Simulation summary

At the r²SCAN level, CsH3P2O6 (P-1) shows an ε∞ of 2.40, a vibrational part of the static dielectric constant of 5.52, a refractive index of 1.55, a birefringence of 0.026, a sub-bandgap reflectance of 0.046 and an electronic polarizability volume of 13.0 Å³ per formula unit.